| formula | symmetry | case | theory | remark | electron affinity [eV] |
|---|---|---|---|---|---|
| MnNiF6 | R-3 | (11-20) surface, 12.4 Å film | PBEsol | - | 7.92 |
| W2S3Te | - | sheet | PBEsol | doubtful | 4.23 |
| Pb4SnS5 | C2/m | (010) surface, 4.1 Å film | r2SCAN | - | 3.03 |
| SrBiBS4 | C2/m | (001) surface, 14.6 Å film | r²SCAN+D3(BJ)-ATM+SOC | - | 4.07 |
| cobalt vanadium oxide CoVO4 | C2/m | (001)-oriented surface, film 17.8 angstroms in thickness | HSE06 | - | 4.97 |
| CsBH4 | F-43m | (001) surface, 7.2 Å film | HLE17 | - | 1.05 |
| Sb2Te3 | P-3m1 | sheet, 2 layers | SCAN+rVV10 | - | 4.37 |
| InGeS3 | - | 2D sheet | LDA | - | 4.88 |